Calculated properties

Formula  Space group  Case  Theory  Remark  Result
Be2 Br6 Cs1 K1  Cm, #8  -  PET-OMat-S+D3(BJ) (machine-learned potential)  -  formation energy from the elements -1.59 eV atom⁻¹
Al3 B1 N1 P3  Cm, #8  external pressure of 4 GPa  DFT-r2SCAN  -  cell volume per atom 15.1 Å³/atom
Ba2FeO3  Immm  -  DFT-PBEsol  without LO-TO splitting  highest phonon wavenumber at q = 0 (without LO–TO splitting) 502 cm⁻¹
Br3 Cl5 Sr4  Pm, #6  shear strain of +5.4% between the [100] and [010] directions  SevenNet-0 (machine-learned potential)  -  ΔE vs. the undeformed cell 2.489 meV atom⁻¹; shear stress 0.444 GPa
Bi3 O4 Se2 Y1  Amm2, #38  +0.5% (001) biaxial strain  DFT-PBEsol  without LO-TO splitting  highest phonon wavenumber at q = 0 (without LO–TO splitting) 515 cm⁻¹
Au1 C1 Cr1 Sc2  P4/mmm, #123  external pressure of 4 GPa  PBEsol+SOC  -  average DOS within approximately ±0.2 eV of the Fermi level 0.680 states/eV per atom; highest spin moment of any atom 1.868 μB; magnitude of the largest atomic orbital magnetic moment 0.025 μB
Cs1 Li2 O4 Rb1 Zn2  C222, #21  +2% [001] uniaxial strain, lateral dimensions fixed  r2SCAN+D3(BJ)-ATM  without LO-TO splitting  highest phonon wavenumber at q = 0 (without LO–TO splitting) 559 cm⁻¹
AsVO4  I41/amd  -  rSCAN  doubtful: it includes the strain energy of another functional's geometry  formation energy from the elements -1.74 eV atom⁻¹
As3 Sb1 Sn2 Zn2  C2, #5  -0.8% (001) biaxial strain  PET-MAD-S 1.6 (machine-learned potential)  without LO-TO splitting  highest phonon wavenumber at q = 0 (without LO–TO splitting) 236 cm⁻¹
HfTaTi2N4  Cmmm  -  DFT-HSE06  doubtful: the k-mesh, or the interpolation on it, may be too coarse  average DOS within approximately ±0.2 eV of the Fermi level 0.378 states/eV per atom
Mg2 Pt1 Si1  P63/mmc, #194  -  r2SCAN+D3(BJ)-ATM  -  computed electronic band gap 0.00 eV
Ca1 Ga2 O7 Sb2  R32, #155  -  DFT-HSE06  -  computed electronic band gap 4.26 eV
Al1 Ga4 P6 Y1  P3m1, #156  -  DFT-r2SCAN  -  formation energy from the elements -0.62 eV atom⁻¹
Co2 Pd1 Sn4  R-3m, #166  +0.75% (0001) biaxial strain  AM05  -  average DOS within approximately ±0.2 eV of the Fermi level 0.631 states/eV per atom
V4SiS8  F-43m  on the lattice of V4SiSe8  PET-OMat-S (machine-learned potential)  without LO-TO splitting  highest phonon wavenumber at q = 0 (without LO–TO splitting) 425 cm⁻¹
In3Al2P2As3  R3m  -1% biaxial strain in the (0001) plane  PET-OMat-S+D3(BJ) (machine-learned potential)  -  cell volume per atom 24.6 Å³/atom